Simulation summary

Within r2SCAN+rVV10, PtTeBr$_2$ (#2) is found to have a volumetric mass density of 7.47 g/cc, a formation energy ΔE$_{cp}$ relative to the most competing phases of 3 meV/atom and a cohesive energy of the solid of 3.30 eV per atom. Hf$_2$TcIr (#225) was studied in r2SCAN, where its volumetric mass density equals 15.66 g/cc, its formation energy ΔE$_{cp}$ relative to the most competing phases equals -88 meV/atom, its cohesive energy of the solid equals 7.45 eV per atom and its density of states at the Fermi level equals 0.15 per eV per atom. Within r2SCAN, Ti$_3$ZnN (#127) is found to have a volumetric mass density of 5.43 g/cc, a cohesive energy of the solid of 5.05 eV per atom and a density of states at the Fermi level of 0.648 per eV per atom. Within r2SCAN+rVV10, Mg$_3$TeO$_6$ (#148) is found to have a volumetric mass density of 4.50 g/cc, a formation energy ΔE$_{cp}$ relative to the most competing phases of -46 meV/atom and a cohesive energy of the solid of 4.90 eV per atom. Experiment gives it a density of 4.47 g/cm³ (rhombohedral Mg3TeO6 type, X-ray density). Within r2SCAN, Sr$_3$Ni$_2$O$_6$ (#139) is found to have a volumetric mass density of 5.51 g/cc, a formation energy ΔE$_{cp}$ relative to the most competing phases of 38 meV/atom, a cohesive energy of the solid of 5.05 eV per atom and a density of states at the Fermi level of 0.22 per eV per atom. CrMnSb2 (P-3m1) was studied in r2SCAN, where its volumetric mass density equals 6.71 g/cc, its formation energy ΔE$_{cp}$ relative to the most competing phases equals 5 meV/atom, its cohesive energy of the solid equals 3.14 eV per atom and its density of states at the Fermi level equals 0.36 per eV per atom. Na$_2$AuAs (#63) was studied in r2SCAN, where its volumetric mass density equals 5.88 g/cc, its formation energy ΔE$_{cp}$ relative to the most competing phases equals -76 meV/atom and its cohesive energy of the solid equals 2.70 eV per atom. Y$_2$Au$_2$Sn (#136) was studied in r2SCAN, where its volumetric mass density equals 9.82 g/cc, its formation energy ΔE$_{cp}$ relative to the most competing phases equals 40 meV/atom, its cohesive energy of the solid equals 4.59 eV per atom and its density of states at the Fermi level equals 0.33 per eV per atom. Within r2SCAN, Mg$_2$Ni$_5$B$_4$ (#12) is found to have a volumetric mass density of 5.61 g/cc, a formation energy ΔE$_{cp}$ relative to the most competing phases of 210 meV/atom, a cohesive energy of the solid of 4.84 eV per atom and a density of states at the Fermi level of 0.45 per eV per atom. As measured, B2MgNi2.5 (alloy, P6222) has a density of 5.34 g/cm³ (measured density). Within r2SCAN, VFe3Al2 (P-3m1) is found to have a volumetric mass density of 6.23 g/cc, a formation energy ΔE$_{cp}$ relative to the most competing phases of 59 meV/atom, a cohesive energy of the solid of 4.51 eV per atom and a density of states at the Fermi level of 0.62 per eV per atom. Ca$_3$FeGe$_2$O$_8$ (#26) was studied in r2SCAN+U, where its volumetric mass density equals 3.93 g/cc and its formation energy ΔE$_{cp}$ relative to the most competing phases equals 55 meV/atom. Y$_3$Rh$_2$Cu (#164) was studied in r2SCAN, where its volumetric mass density equals 7.33 g/cc, its formation energy ΔE$_{cp}$ relative to the most competing phases equals 16 meV/atom, its cohesive energy of the solid equals 5.19 eV per atom and its density of states at the Fermi level equals 0.47 per eV per atom. Sr2SiS4 (P21/m) was studied in r2SCAN, where its volumetric mass density equals 3.19 g/cc, its formation energy ΔE$_{cp}$ relative to the most competing phases equals -61 meV/atom and its cohesive energy of the solid equals 4.69 eV per atom. When it is measured, the density is 3.23 g/cm³ (monoclinic, X-ray density). La$_5$Te$_5$S$_2$ (#12) was studied in r2SCAN+rVV10, where its volumetric mass density equals 5.82 g/cc, its formation energy ΔE$_{cp}$ relative to the most competing phases equals 41 meV/atom, its cohesive energy of the solid equals 5.35 eV per atom and its density of states at the Fermi level equals 0.18 per eV per atom. Within r2SCAN+rVV10, Pd3Bi2S2 (C2/m) is found to have a volumetric mass density of 9.12 g/cc, a formation energy ΔE$_{cp}$ relative to the most competing phases of 12 meV/atom, a cohesive energy of the solid of 3.88 eV per atom and a density of states at the Fermi level of 0.29 per eV per atom. Rh2As (Fm-3m) was studied in r2SCAN, where its volumetric mass density equals 10.11 g/cc, its formation energy ΔE$_{cp}$ relative to the most competing phases equals -120 meV/atom, its cohesive energy of the solid equals 5.10 eV per atom and its density of states at the Fermi level equals 0.34 per eV per atom. SrSCl (#12) was studied in r2SCAN+U, where its volumetric mass density equals 2.72 g/cc and its formation energy ΔE$_{cp}$ relative to the most competing phases equals 107 meV/atom. Within r2SCAN+rVV10, Co$_3$AuSb$_{12}$ (#148) is found to have a volumetric mass density of 7.81 g/cc, a formation energy ΔE$_{cp}$ relative to the most competing phases of 49 meV/atom, a cohesive energy of the solid of 3.31 eV per atom and a density of states at the Fermi level of 0.43 per eV per atom. Within r2SCAN, Pd$_4$Au$_3$Al (#139) is found to have a volumetric mass density of 13.81 g/cc, a formation energy ΔE$_{cp}$ relative to the most competing phases of 8 meV/atom, a cohesive energy of the solid of 4.15 eV per atom and a density of states at the Fermi level of 0.18 per eV per atom. Within r2SCAN, Ca2PF (Pnma) is found to have a volumetric mass density of 2.61 g/cc and a cohesive energy of the solid of 4.54 eV per atom. Sc$_2$AsSe (#141) was studied in r2SCAN, where its volumetric mass density equals 4.95 g/cc, its formation energy ΔE$_{cp}$ relative to the most competing phases equals 8 meV/atom, its cohesive energy of the solid equals 5.12 eV per atom and its density of states at the Fermi level equals 0.41 per eV per atom. Within r2SCAN+rVV10, SrNi3S3 (P63/m) is found to have a volumetric mass density of 5.19 g/cc, a formation energy ΔE$_{cp}$ relative to the most competing phases of 116 meV/atom, a cohesive energy of the solid of 4.61 eV per atom and a density of states at the Fermi level of 0.34 per eV per atom. Within r2SCAN, Li$_3$Cu$_2$Zn$_4$ (#164) is found to have a volumetric mass density of 5.81 g/cc, a formation energy ΔE$_{cp}$ relative to the most competing phases of 3 meV/atom, a cohesive energy of the solid of 2.22 eV per atom and a density of states at the Fermi level of 0.27 per eV per atom. Within r2SCAN, HgGa4Sb4Te (R3m) is found to have a volumetric mass density of 6.05 g/cc, a formation energy ΔE$_{cp}$ relative to the most competing phases of 8 meV/atom and a cohesive energy of the solid of 2.65 eV per atom.